tetragonal Mn3Pd12Zn in No. 123 | r2SCAN | g(E_F) 0.86 per eV per atom
LaMgAg in P-6m2 | r2SCAN | g(E_F) 0.60 per eV per atom
Y2AlB2 in Cmmm | r2SCAN | g(E_F) 0.34 per eV per atom
orthorhombic Pt4Cu5Ag in No. 47 | r2SCAN | g(E_F) 0.52 per eV per atom
tetragonal Sc2Ru5ZnB2 in No. 127 | r2SCAN | g(E_F) 0.84 per eV per atom
orthorhombic BaCaAg10 in No. 47 | r2SCAN | g(E_F) 0.36 per eV per atom
monoclinic CaYSc in No. 12 | r2SCAN | g(E_F) 0.93 per eV per atom
tetragonal GdTcRhSi2 in No. 119 | r2SCAN | g(E_F) 0.52 per eV per atom
SrLaIr4 in F-43m | r2SCAN | g(E_F) 1.05 per eV per atom
tetragonal BaPtZnIn2 in No. 129 | r2SCAN | g(E_F) 0.60 per eV per atom
tetragonal Mg2VRh3 in No. 123 | r2SCAN | g(E_F) 0.64 per eV per atom
MgTi4SnC2 in P-6m2 | r2SCAN | g(E_F) 0.35 per eV per atom
monoclinic Pd3PtSb in No. 12 | r2SCAN | g(E_F) 0.47 per eV per atom
triclinic Ba3OsO6 in No. 2 | r2SCAN | g(E_F) 0.25 per eV per atom
tetragonal Ti5Al11 in No. 99 | r2SCAN | g(E_F) 0.39 per eV per atom
Sc2AlSi2 in P4/mbm | r2SCAN | g(E_F) 0.31 per eV per atom